First-principles data

DD-r2SCAN + one-dimensional multiphonon theory with HSE06 coupling gives a V_N-Sc_Ga pair in α-gallium mononitride (net spin 0 μB at charge +3 and 1 μB at charge +2, in a metastable form at charge +2) (remark: the pair isn't bound at some charges; one vibration describes it poorly; other routes probably dominate; the repulsion is overstated; such values missed their lab check badly, and real capture can be far faster) a direct multiphonon capture cross-section at 300 K (hole capture at charge +2) of 3.2e-22 cm².

r2SCAN + one-dimensional multiphonon theory with HSE06 coupling gives a vacancy of As in zinc-blende GaAs (space group F-43m) (net spin 0 μB at charge +1 and 1 μB at charge 0) (remark: one charge is never the lowest (negative U); the carrier changes its orbital on the way; from an extrapolated curve; such values missed their lab check badly, and real capture can be far faster) a direct multiphonon capture cross-section at 300 K (electron capture at charge +1) of 4.9e-15 cm².

DD-r2SCAN + one-dimensional multiphonon theory with HSE06 coupling gives Zr_La in hexagonal lanthanum sesquioxide (net spin 0 μB at charge +1 and 1 μB at charge 0, in a metastable form at charge +1) (remark: from an extrapolated curve; near or past the s-wave limit, so it only shows fast capture; such values missed their lab check badly, and real capture can be far faster) a direct multiphonon capture cross-section at 300 K (electron capture at charge +1) of 1.6e-13 cm².

HISS + one-dimensional multiphonon theory with HSE06 coupling gives Li_In in cubic diindium trioxide (on the In site with 6 O neighbours at a mean 2.19 Å, net spin 1 μB at charge +1 and 0 μB at charge 0) (remark: the same atoms are lower as another defect; the carrier changes its orbital on the way; the host also self-traps holes; from an extrapolated curve; near or past the s-wave limit, so it only shows fast capture; depends on where the coupling is taken; such values missed their lab check badly, and real capture can be far faster) a direct multiphonon capture cross-section at 300 K (hole capture at charge 0) of 1.3e-14 cm².

HISS + one-dimensional multiphonon theory with HSE06 coupling gives a V_C-As_Si pair in 4H-carborundum (on the hexagonal site of C and the hexagonal site of Si, net spin 1 μB at charge +2 and 0 μB at charge +1) (remark: other routes probably dominate; depends on where the coupling is taken; such values missed their lab check badly, and real capture can be far faster) a direct multiphonon capture cross-section at 300 K (hole capture at charge +1) of 1e-21 cm².

DD-r2SCAN + one-dimensional multiphonon theory with HSE06 coupling gives Siᵢ in beta-trisilicon tetranitride (space group P6₃/m) (net spin 1 μB at charge -1 and 0 μB at charge -2) (remark: other routes probably dominate; depends on where the coupling is taken; such values missed their lab check badly, and real capture can be far faster) a direct multiphonon capture cross-section at 300 K (electron capture at charge -1) of 4.9e-22 cm².

HSE06 + one-dimensional multiphonon theory predicts that a V_O-V_O pair in indium gallium zinc oxide (space group P2/m) (with its cations ordered, on the O site with 1 Ga + 3 In neighbours at a mean 2.15 Å and the O site with 1 Ga + 3 In neighbours at a mean 2.15 Å, net spin 1 μB at charge +3 and 0 μB at charge +2) (remark: one charge is never the lowest (negative U); other routes probably dominate; the repulsion is overstated; depends on where the coupling is taken; such values missed their lab check badly, and real capture can be far faster) has a direct multiphonon capture cross-section at 300 K (hole capture at charge +2) of 4e-23 cm², a direct multiphonon capture cross-section at 450 K (hole capture at charge +2) of 3.8e-22 cm², a direct multiphonon capture coefficient at 300 K (hole capture at charge +2) of 3.2e-16 cm³/s and an activation energy of the capture cross-section near 300 K (hole capture at charge +2) of 0.16 eV.

HSE06 + one-dimensional multiphonon theory gives Si_Hf in baddeleyite-type hafnium(IV) oxide (net spin 1 μB at charge +1 and 0 μB at charge 0) (remark: the host also self-traps holes; from an extrapolated curve; near or past the s-wave limit, so it only shows fast capture; such values missed their lab check badly, and real capture can be far faster) a direct multiphonon capture cross-section at 300 K (hole capture at charge 0) of 2.3e-15 cm², a direct multiphonon capture cross-section at 150 K (hole capture at charge 0) of 1.9e-15 cm², a direct multiphonon capture cross-section at 450 K (hole capture at charge 0) of 2.5e-15 cm², a direct multiphonon capture coefficient at 300 K (hole capture at charge 0) of 1.5e-08 cm³/s and an activation energy of the capture cross-section near 300 K (hole capture at charge 0) of 0.01 eV.

DD-r2SCAN + one-dimensional multiphonon theory with HSE06 coupling gives interstitial Al in diamond cubic Si (space group Fd-3m) (net spin 1 μB at charge +2 and 0 μB at charge +1) (remark: other routes probably dominate; such values missed their lab check badly, and real capture can be far faster) a direct multiphonon capture cross-section at 300 K (hole capture at charge +1) of 6.3e-24 cm².

r2SCAN + one-dimensional multiphonon theory with HSE06 coupling gives Ga_P in zinc-blende indium monophosphide (net spin 0 μB at charge +4 and 1 μB at charge +3, in a metastable form at charge +3) (remark: it has rearranged away from the named sites; one charge is never the lowest (negative U); such values missed their lab check badly, and real capture can be far faster) a direct multiphonon capture cross-section at 300 K (hole capture at charge +3) of 1.8e-19 cm².

r2SCAN + one-dimensional multiphonon theory with HSE06 coupling gives Cr on Zr's site in monoclinic ZrO2 (space group P21/c) (net spin 0 μB at charge +2 and 1 μB at charge +1) (remark: the same atoms are lower as another defect; the spin is unsure; a lower electronic state was found; the host also self-traps holes; such values missed their lab check badly, and real capture can be far faster) a direct multiphonon capture cross-section at 300 K (hole capture at charge +1) of 2.6e-20 cm².

r2SCAN + one-dimensional multiphonon theory with HSE06 coupling predicts that Fe_Ga in monoclinic gallium sesquioxide (on the Ga site with 6 O neighbours at a mean 2.00 Å, net spin 4 μB at charge +1 and 5 μB at charge 0) (remark: the spin is unsure; the host also self-traps holes; from an extrapolated curve; such values missed their lab check badly, and real capture can be far faster) has a direct multiphonon capture cross-section at 300 K (hole capture at charge 0) of 6.4e-16 cm².

HSE06 + one-dimensional multiphonon theory gives V_Si in zinc-blende SiGe (an ordered alloy, net spin 3 μB at charge -1 and 2 μB at charge -2) (remark: the spin is unsure; such values missed their lab check badly, and real capture can be far faster) a direct multiphonon capture cross-section at 300 K (electron capture at charge -1) of 3.3e-17 cm², a direct multiphonon capture cross-section at 150 K (electron capture at charge -1) of 2e-18 cm², a direct multiphonon capture cross-section at 450 K (electron capture at charge -1) of 1.2e-16 cm², a direct multiphonon capture coefficient at 300 K (electron capture at charge -1) of 6.7e-10 cm³/s and an activation energy of the capture cross-section near 300 K (electron capture at charge -1) of 0.09 eV.

HSE06 + one-dimensional multiphonon theory gives a vacancy of Zn in wurtzite ZnO (space group P63mc) (net spin 1 μB at charge -1 and 0 μB at charge -2) (remark: the carrier changes its orbital on the way; such values missed their lab check badly, and real capture can be far faster) a direct multiphonon capture cross-section at 300 K (electron capture at charge -1) of 4.6e-19 cm², a direct multiphonon capture cross-section at 150 K (electron capture at charge -1) of 4.9e-20 cm², a direct multiphonon capture cross-section at 450 K (electron capture at charge -1) of 1.4e-18 cm², a direct multiphonon capture coefficient at 300 K (electron capture at charge -1) of 1.1e-11 cm³/s and an activation energy of the capture cross-section near 300 K (electron capture at charge -1) of 0.08 eV.

DD-r2SCAN + one-dimensional multiphonon theory with HSE06 coupling predicts that N on Ge's site in diamond-cubic Ge (space group Fd-3m) (net spin 1 μB at charge 0 and 0 μB at charge -1, in a metastable form at charge 0) (remark: from an extrapolated curve; such values missed their lab check badly, and real capture can be far faster) has a direct multiphonon capture cross-section at 300 K (hole capture at charge -1) of 6.9e-14 cm².

HISS + one-dimensional multiphonon theory with HSE06 coupling gives V_O in α-aluminum(III) oxide (space group R-3c) (net spin 0 μB at charge 0 and 1 μB at charge -1) (remark: one charge is never the lowest (negative U); such values missed their lab check badly, and real capture can be far faster) a direct multiphonon capture cross-section at 300 K (electron capture at charge 0) of 1.1e-18 cm².